{"formula": "2H-WS2", "sg": "P63/mmc", "case": "Sb on W's site", "xc": "hybrid DFT (HSE06)", "distance from the Sb atom to its nearest neighbour, S (charge 0) [Å]": 2.47, "displacement of the Sb atom from the lattice site (charge 0) [Å]": 0.14, "distance from the Sb atom to its nearest neighbour, S (charge -1) [Å]": 2.48, "displacement of the Sb atom from the lattice site (charge -1) [Å]": 0.11, "distance from the Sb atom to its nearest neighbour, S (charge -2) [Å]": 2.54, "displacement of the Sb atom from the lattice site (charge -2) [Å]": 0.04}